First-principles data

HfGeO4 in I41/amd
functional: DFT-PBEsol
hole mass (harmonic mean over directions): 2.311 m_e
shear modulus (Hill average): 91.61 GPa
Young's modulus (Hill average): 240.9 GPa
elastic constant C11: 384.9 GPa
elastic constant C12: 83.35 GPa
elastic constant C13: 143.9 GPa

BNbO4 in F-43m
functional: DFT (r2SCAN)
remark: doubtful
hole mass (harmonic mean over directions): 2.088 m_e

triclinic As3In4K4P in P1, No. 1
functional: DFT-PBEsol
remark: doubtful: it relaxed to a cell whose proportions differ from the given one's by over 8%
hole mass (harmonic mean over directions): 0.782 m_e
highest zone-centre vibration of the computed cell: 251.5 cm⁻¹
energy of mixing from KInP and KInAs in the C2/m structure: 1.190 meV/atom

SrMgBiI in R-3m
functional: DFT (LDA)
hole mass (harmonic mean over directions): 0.282 m_e

C3N2H4I in C2/m, sheet, 2 layers
functional: r2SCAN+D3(BJ)
remark: doubtful
hole mass (harmonic mean over directions): 8.207 m_e

MgScGaSe4 in P222
functional: MGGAC
hole mass (harmonic mean over directions): 1.309 m_e

Zn2Ge3O8 in C2/m
functional: DFT (LDA)
remark: doubtful
hole mass (harmonic mean over directions): 1.577 m_e

HfPt3S8 in C2/m
functional: r2SCAN+D3(BJ)
remark: doubtful: differences from other cells or methods may come from unequal k-meshes, smearings or other settings
hole mass (harmonic mean over directions): 1.087 m_e

orthorhombic Al2In3N2P3 in Imm2, No. 44
functional: r2SCAN+rVV10
hole mass (harmonic mean over directions): 0.243 m_e

hexagonal zirconium(IV) selenide in P63mc, No. 186
functional: r2SCAN+D3(BJ)
hole mass (harmonic mean over directions): 0.354 m_e

orthorhombic AsSbSr3 in Pmmn, No. 59
functional: DFT-PBEsol
hole mass (harmonic mean over directions): 0.807 m_e
shear modulus (Hill average): 20.76 GPa
Young's modulus (Hill average): 52.00 GPa
Poisson's ratio (Hill average): 0.253
longitudinal speed of sound in a polycrystal: 3.767 km/s
transverse speed of sound in a polycrystal: 2.167 km/s

orthorhombic Al2AsCuSe2 in F222, No. 22
functional: DFT (r2SCAN)
hole mass (harmonic mean over directions): 0.449 m_e
shear modulus (Hill average): 34.78 GPa
Young's modulus (Hill average): 90.07 GPa
Poisson's ratio (Hill average): 0.295
longitudinal speed of sound in a polycrystal: 5.211 km/s
transverse speed of sound in a polycrystal: 2.810 km/s

Mg2Ga2S5 in P-3m1
functional: TASK
hole mass (harmonic mean over directions): 0.947 m_e

tetragonal GeO8SiZr2 in I-4m2, No. 119
functional: mBJ
hole mass (harmonic mean over directions): 3.422 m_e

monoclinic CsK2Pt2RbTe4 in C2, No. 5
functional: mBJ
remark: doubtful
hole mass (harmonic mean over directions): 1.455 m_e

orthorhombic Br2ClIPdRb2 in Amm2, No. 38
functional: DFT (r2SCAN)
remark: doubtful
hole mass (harmonic mean over directions): 2.455 m_e